harmonic transition-state theory on optB88-vdW//rev-vdW-DF2 run on hfac (hexafluoroacetylacetonate) H-loss step Ir(hfac)(CO)₂* → Ir(CF₃C(O)CC(CF₃)O)(CO)₂* + H* on Ir(211) precovered with 2.2 B per nm², 1.82 nm² cell, hfac: hexafluoroacetylacetonate (remark: the same calculation in rev-vdW-DF2 missed its lab check on clean surfaces' barriers; may be too fast, as any rise to the separated fragments isn't counted) finished: lg(k_fwd/s⁻¹) at 200 °C = 0.9, lg(k_fwd/s⁻¹) at 300 °C = 3.0, lg(k_fwd/s⁻¹) at 400 °C = 4.5, log10 of the reactive sticking coefficient at 300 °C = 0.0
harmonic transition-state theory on RPBE//rev-vdW-DF2 run on reaction Rh(cod)(Cp)* → Rh(cyclo[CH2CH2CHCHCH2CHCHCH])(Cp)* + H* on Rh(211) precovered with 1.1 (Cp) per nm², 1.78 nm² cell, cod: 1,5-cyclooctadiene (remark: an adsorbate's ring lies on the surface, and has nearly left its metal; may be too fast, as any rise to the separated fragments isn't counted; the reactant is unbound in this method, so this means little) finished: lg(k_fwd/s⁻¹) at 200 °C = 8.3, lg(k_fwd/s⁻¹) at 300 °C = 9.2, lg(k_fwd/s⁻¹) at 400 °C = 9.8
harmonic transition-state theory on r2SCAN+rVV10//rev-vdW-DF2 run on reaction Ru(tmm)(CO)3* + O* → Ru(CO)3* + CH2C(CH2)CH2O* on Ru(10-11), tmm: trimethylenemethane (remark: the same calculation in rev-vdW-DF2 missed its lab check on barriers; only an estimate, as no saddle converged) finished: log10 of the forward rate constant in site⁻¹ s⁻¹ at 200 °C and unit coverages = -5.6, log10 of the forward rate constant in site⁻¹ s⁻¹ at 300 °C and unit coverages = -2.4, log10 of the forward rate constant in site⁻¹ s⁻¹ at 400 °C and unit coverages = -0.1
harmonic transition-state theory on rev-vdW-DF2 run on the reaction AlClI2* → AlClI* + I* on Al-terminated D023-ZrAl3(110) (remark: this method missed its lab check on barriers; the saddle is mainly another motion than the bond's breaking) finished: lg(k_fwd/s⁻¹) at 200 °C = 12.0, lg(k_fwd/s⁻¹) at 300 °C = 12.1, lg(k_fwd/s⁻¹) at 400 °C = 12.1, common logarithm of the rate constant of the back reaction in s⁻¹ per site, at 300 °C and unit coverages = 10.4, log10 of the reactive sticking coefficient at 300 °C = 0.0
harmonic transition-state theory on optB88-vdW//rev-vdW-DF2 run on SiH₂Cl₂* → SiH₂Cl* + Cl* on Ni/Si-terminated NiSi(111) with 1.9 Cp/nm² preadsorbed, slab area 1.54 × 10⁻¹⁴ cm² per cell (remark: the same calculation in rev-vdW-DF2 missed its lab check on clean surfaces' barriers; an adsorbed state may be short-lived; getting through the layer probably has a higher barrier; only an estimate, as no saddle converged) finished: lg(k_fwd/s⁻¹) at 200 °C = 10.0, lg(k_fwd/s⁻¹) at 300 °C = 10.2, lg(k_fwd/s⁻¹) at 400 °C = 10.3
harmonic transition-state theory on optB88-vdW//rev-vdW-DF2 run on the reaction MoH2Cp2* → MoHCp2* + H* on Mo(110) precovered with 6.8 O per nm², 1.75 nm² cell (remark: the same calculation in rev-vdW-DF2 missed its lab check on clean surfaces' barriers; an adsorbate's ring lies on the surface, and has nearly left its metal; may be too fast, as any rise to the separated fragments isn't counted) finished: lg(k_fwd/s⁻¹) at 200 °C = 11.9, lg(k_fwd/s⁻¹) at 300 °C = 12.1, lg(k_fwd/s⁻¹) at 400 °C = 12.3
harmonic transition-state theory on RPBE//rev-vdW-DF2 run on Ta(NH₂)I₄* dissociation to Ta(NH₂)I₃* + I* over ε-TaN(101̄1) with N termination finished: lg(k_fwd/s⁻¹) at 200 °C = 11.7, lg(k_fwd/s⁻¹) at 300 °C = 11.8, lg(k_fwd/s⁻¹) at 400 °C = 11.9, common logarithm of the rate constant of the back reaction in s⁻¹ per site, at 300 °C and unit coverages = 1.6
harmonic transition-state theory on RPBE//rev-vdW-DF2 run on the reaction CH2CHCH2O* → CH2CHCHO* + H* on Ni(111) finished: lg(k_fwd/s⁻¹) at 200 °C = 9.2, lg(k_fwd/s⁻¹) at 300 °C = 9.9, lg(k_fwd/s⁻¹) at 400 °C = 10.4, common logarithm of the rate constant of the back reaction in s⁻¹ per site, at 300 °C and unit coverages = 5.4
harmonic transition-state theory on optB88-vdW//rev-vdW-DF2 run on splitting of chemisorbed CH₃F into adsorbed CH₃ and a fluorine adatom on Al-terminated Ni₂Al₃(101̄1) (remark: the same calculation in rev-vdW-DF2 missed its lab check on barriers; a structure isn't fully relaxed) finished: lg(k_fwd/s⁻¹) at 200 °C = 11.3, lg(k_fwd/s⁻¹) at 300 °C = 11.7, lg(k_fwd/s⁻¹) at 400 °C = 11.9, common logarithm of the rate constant of the back reaction in s⁻¹ per site, at 300 °C and unit coverages = -15.7, log10 of the reactive sticking coefficient at 300 °C = -0.2
harmonic transition-state theory on optB88-vdW//rev-vdW-DF2 run on the reaction Ti(cyclo[CCHCHCHCHCH])* → Ti* + cyclo[CCHCHCHCHCH]* on Si/Ti-terminated Ti5Si3(0001) (remark: the same calculation in rev-vdW-DF2 missed its lab check on barriers; the program warned about an electronic state; no saddle, and the path may rise further) finished: lg(k_fwd/s⁻¹) at 200 °C = 3.6, lg(k_fwd/s⁻¹) at 300 °C = 5.4, lg(k_fwd/s⁻¹) at 400 °C = 6.6, common logarithm of the rate constant of the back reaction in s⁻¹ per site, at 300 °C and unit coverages = 8.5
harmonic transition-state theory on rev-vdW-DF2 run on the reaction Ni(CH2CHCH2)2* → Ni(CH2CHCH2)(CH2CHCH)* + H* on Al/Ni-terminated NiAl(110) precovered with 6.4 CH3 per nm², 0.94 nm² cell (remark: this method missed its lab check on clean surfaces' barriers; the barrier may be far too high, as the path may not begin at the reactant's lowest pose; may be too fast, as any rise to the separated fragments isn't counted) finished: lg(k_fwd/s⁻¹) at 200 °C = 0.2, lg(k_fwd/s⁻¹) at 300 °C = 2.2, lg(k_fwd/s⁻¹) at 400 °C = 3.6, log₁₀ of the reaction probability per gas-surface collision at 300 °C, without blocking by the layer = -9.4
harmonic transition-state theory on rev-vdW-DF2 run on the reaction Cu(dmap)2* + H* → Cu(dmap)* + Hdmap* on Al-terminated θ-CuAl2(001) precovered with 16.4 H per nm², 1.83 nm² cell, Hdmap: 1-dimethylamino-2-propanol, dmap: 1-dimethylamino-2-propoxide (remark: this method missed its lab check on clean surfaces' barriers; the surface itself rearranges; a bond is so stretched that an adsorbate may be little more than its pieces; the layer rearranges into a higher form than its reference, and a lower one may exist; an adsorbed state may be short-lived; it may split as it lands; the barrier may be far too high, as the path may not begin at the reactant's lowest pose; may include a further rebuilding of the surface; may be too fast, as any rise to the separated fragments isn't counted) finished: log10 of the forward rate constant in site⁻¹ s⁻¹ at 200 °C and unit coverages = -19.9, log10 of the forward rate constant in site⁻¹ s⁻¹ at 300 °C and unit coverages = -14.1, log10 of the forward rate constant in site⁻¹ s⁻¹ at 400 °C and unit coverages = -10.1